Simulation summary

With RPBE, we obtain for Re-doped Σ7 (21-30)[0001] symmetric tilt grain boundary of hcp Ru (areal solute density 1/0.61 nm⁻²) (remark: the same calculation in r2SCAN missed its lab check) a min E_seg vs. substitutional solute in bulk Ru (E_seg < 0: segregation favored) of -0.13 eV.